Simulation summary

[DFT-HSE06] corundum (Al2O3), N–N defect pair (N_O–N_O), charge +1, spin 1/2, about C1 symmetry, nucleus: O with 4 Al at 1.83 to 2.03 Å, 2.87 Å from the atom with the most spin: isotropic ¹⁷O hyperfine coupling a = -6.26 MHz, axial ¹⁷O hyperfine coupling b (A∥ = a + 2b) = -2.97 MHz, quadrupole coupling eQVzz/h of ¹⁷O = 2.27 MHz, field-gradient asymmetry η = 0.51, net spin on the atom (in its Voronoi cell) = 0.017 electrons, net s spin on the atom (in its PAW sphere) = 0.001 electrons